DFT results

DFT (r2SCAN) run on amorphous In-Ga-O with In:Ga = 1:5, Ga atom (neighbours O at 1.83, 1.85 and 1.90 Å; nearest metal Ga at 3.15 Å; 1.72 Å from the defect) at an O vacancy (charge +1; the missing O was bonded to 3 Ga; nearest metals Ga at 1.7 Å, Ga at 1.8 Å, Ga at 2.3 Å, Ga at 2.7 Å and Ga at 3.4 Å) (remark: not checked against measurements; a learned potential made the glass; the structure isn't a minimum in HSE06; this method's Ga and In couplings were 30 to 70% too small in two measured radicals; the isotropic part lacks core polarization; this form is never the stable one in HSE06) finished: ⁶⁹Ga isotropic hyperfine coupling constant = 759 MHz, principal value of A(⁶⁹Ga) with the smallest magnitude = 718 MHz, ⁶⁹Ga HFC tensor principal value of intermediate magnitude = 721 MHz, gallium-69 principal hyperfine parameter A of largest magnitude = 839 MHz
DFT (LDA) run on wz-Ga0.75Sc0.25N with a cation-site Y concentration of 16.7%, fully relaxed, single Ga28Sc12Y8N48 SQS, single domain (remark: not checked against measurements) finished: second-order elastic constant C11 = 248 GPa, second-order elastic constant C12 = 144 GPa, second-order elastic constant C13 = 126 GPa, second-order elastic constant C33 = 184 GPa, second-order elastic constant C44 = 71 GPa
HISS run on near-interface hydrogen interstitial in Al2O3/4H-SiC(0001), 3.7 Å into the amorphous Al2O3 from interface 1, the Si face, (0001), of 4H-SiC against Al2O3, bonded to 1 O at charge +1, bonded to 2 Al at charge -1 (remark: one site in one model; shallow levels aren't counted; its depth differs with its charge) finished: stable charge state q at E_F = E_V (4H-SiC) = 1 e, stable charge state at the CBM of 4H-SiC = -1 e
RPBE on rescaled rev-vdW-DF2 geometries run on Al/Rh-terminated RhAl(110) with one outermost Al atom replaced by Cl, chlorine relaxes away from the ideal site (remark: the same calculation in rev-vdW-DF2 missed its lab check on pure metals) finished: energy to replace one aluminum atom with chlorine, referred to gaseous HCl less half a molecule of H2 and to solid aluminum = 1.66 eV, E_seg (vs. equivalent site 4.3 Å deep, negative when this site is preferred) = -4.74 eV
binary-encounter-Bethe (BEB) theory on Hartree-Fock orbitals with an ωB97M-V threshold run on gaseous HfCl3(O2CH), name: trichloro(formato)hafnium (remark: not checked against measurements; Hartree-Fock's electronic state may differ from DFT's) finished: maximum total ionisation cross section by electron impact = 16.1 Å², peak position of the electron-impact ionization cross section = 80 eV
RPBE//rev-vdW-DF2 run on reaction of adsorbed NH with adsorbed O to give adsorbed OH and adsorbed N on Si-terminated IrSi(011) (lattice constants b < a < c) (remark: not checked against measurements) finished: energy of reaction with all species adsorbed separately = -0.43 eV
transition-state theory on ωB97M-V//r²SCAN+rVV10 run on amorphous Si3N4 with 4.3 NH2 and 4.3 NH per nm², reaction [C11H19O2]* + Mo(CO)6 → [C11H19O2]Mo(CO)5* + CO at a full inhibitor layer of 2,2,6,6-tetramethyl-3,5-heptanedione (enol) (bound by Hthd + NH2* → C11H19O2* + NH3; 1.7 per nm²), less one molecule per cell,, 1.16 nm² cell, gas at 10 Pa (remark: not checked against measurements; its edge-sharing tetrahedra may be unusually reactive; one patch of a glass that a learned potential made; the reference layer relaxed to a lower form; the slab has a lower form; with estimated vibrations) finished: log10 of the net rate per site in s⁻¹ at 150 °C, ignoring competing reactions = -12.9, log10 of the net rate per site in s⁻¹ at 250 °C, ignoring competing reactions = -10.5, log10 of the net rate per site in s⁻¹ at 350 °C, ignoring competing reactions = -8.9
rev-vdW-DF2 run on CH3C(O)CHCHCHCH(ads) → CH3C(O)CHCHCHC(ads) + H(ads) on the Rh(211) surface finished: C-H bond length in the transition state (breaking bond) = 1.38 angstrom, TS imaginary mode frequency with a frozen slab (absolute value) = 249 cm^-1, net charge on the adsorbate at the saddle point (Bader partitioning) = -0.76 e, zero-point energy correction to the forward activation energy = -0.16 eV
r²SCAN-D4//ωB97X-D3(BJ) run on the gas-phase dissociative ionization e⁻ + ClOF → ClO⁺ + F + 2 e⁻ (remark: not checked against measurements) finished: thermodynamic threshold energy at 0 K = 12.36 eV
r²SCAN ΔSCF on r²SCAN+rVV10 geometries run on clean (110)-oriented RuAl surface, surface Ru atom (bonded to 6 Al and 4 Ru, and to I of the adsorbate; level with the adsorbate-free surface's top heavy atom; one of 6 alike) beside reacted TiI4 (split into I3Ti (on Al and Ru) and I (on Al and Ru)), coverage 1.00 × 10¹⁴ cm⁻² (remark: its lab check passed, but had no case like this; its calibration, in a metal, may not carry over; other products may be lower) finished: Ru 3d5/2 binding energy (referenced to the Fermi level, calibrated to one measured line) = 278.54 eV
B2GP-PLYP-D3(BJ)//ωB97X-D3(BJ) run on the gas-phase dissociative ionization e⁻ + InCl(OMe) → In(OMe) + Cl⁺ + 2 e⁻ (remark: not checked against measurements) finished: thermodynamic threshold energy at 0 K = 14.80 eV
hybrid DFT (HSE06) run on InGaZnO4 (P2/m), N on O's site next to Zn on Ga's site, Ga and Zn ordered in rows, charge +3, spin 1/2, on the O site with 1 Ga and 3 In at a mean 2.15 Å, about C1 symmetry, nucleus: Zn with 4 O at 1.94 to 2.19 Å, 3.01 Å from the atom with the most spin (remark: the isotropic part lacks core polarization) finished: principal component of A(⁶⁷Zn) with the smallest absolute value = 10.3 MHz, ⁶⁷Zn HFC tensor eigenvalue of intermediate magnitude = 11.0 MHz, principal component of A(⁶⁷Zn) with the largest absolute value = 14.8 MHz